First-principles data

PBEsol predicts that Mg4SeTe3 (I-42m) has an energy of formation of -0.91 eV/atom.